DFT results

With PET-OMat-S (machine-learned potential), we obtain for tetragonal Ti$_2$TaIn in P4/mmm a bulk modulus of 112 GPa.
With SevenNet-0 (machine-learned potential), we obtain for trigonal SrAg$_2$S$_2$ in P$\bar{3}$m1 a lowest optical phonon at the zone centre (negative if imaginary) of 62.55 cm⁻¹.